Calculated properties

Compound; Symmetry; System; Theory; Remark; Result; expt.
LaScN2; P4/mmm; -; AM05; "doubtful: differences from other cells or methods may come from unequal k-meshes, smearings or other settings; without LO-TO splitting"; highest zone-center phonon 477 cm⁻¹; -
rock-salt TiN; Fm-3m; -; PBE; -; "density of states within about 0.2 eV of the Fermi level 0.426 states/eV per atom; mean Fermi velocity 7.016 10⁵ m/s; shear modulus (Hill average) 186.9 GPa; Young's modulus (Hill average) 458.6 GPa; elastic constant C11 584.4 GPa; elastic constant C12 127.2 GPa"; shear modulus = 173 GPa (Brillouin scattering), Young's modulus = 350 GPa, C11 = 625 GPa (cubic), C12 = 165 GPa (cubic)
TiAl3O6; R3; +2.25% biaxial strain in the (0001) plane; PBEsol; -; "density of states within about 0.2 eV of the Fermi level 0.515 states/eV per atom; spin polarisation near the Fermi level 100 %; largest spin moment on one atom 0.773 μB; energy relative to the unstrained cell 13.47 meV/atom; mean in-plane stress, positive in tension 10.44 GPa"; -
PrY intermetallic; R-3m; -; PET-OMat-S (machine-learned potential); not the ground state; bulk modulus 34 GPa; -
CoZnO2; P3m1; -; rigid-ion Morse (force field); "not the ground state; without LO-TO splitting"; highest zone-center phonon 634 cm⁻¹; -
GeSe2; -; atomically thin sheet; PBEsol; -; "mean distance to the nearest neighbour 2.554 Å; height between the outermost atoms 3.027 Å; lattice constant a 3.562 Å; mean distance from the Ge site to its 6 nearest neighbours 2.554 Å"; -
YGaSc2Al2N6; C2; P = 2 GPa; PBE; -; electron effective mass 0.41 electron masses; -
ordered MgSe0.5Te0.5; R3m; -; MACE-MPA-0 (machine-learned potential); -; "elastic constant C44 11.79 GPa; Poisson's ratio (Hill average) 0.347; longitudinal speed of sound in a polycrystal 4.245 km/s; transverse speed of sound in a polycrystal 2.052 km/s; elastic Debye temperature 219.6 K"; -